Formula & System & Theory & Remark & E$_{rel}$ (reference: AbA BcA stacking) [meV per unit cell] & d$_{int}$ (distance between the layers' facing atomic planes) [Å] & ΔV (top vacuum − bottom vacuum) [mV] \\
\hline
parallel bilayer of MgCl2 on H-MoTe2 with its upper layer shifted 7/12 of the cell's long diagonal from AbA AbC stacking & sites lettered from the bottom, anions in capitals, strained to a common lattice, AbA BcA is at 1/3 & r2SCAN+rVV10 & not checked against measurements & 11.28 & 3.557 & 151.1 \\
bilayer of PtSSe (S-Pt-Se from the bottom) on H-MoTe2 with its upper layer shifted 5/12 of the cell's long diagonal from AbA AbC stacking & sites lettered from the bottom, anions in capitals, strained to a common lattice, AbA BcA is at 1/3 & r2SCAN+rVV10 & not checked against measurements & 17.21 & 3.203 & 336.0 \\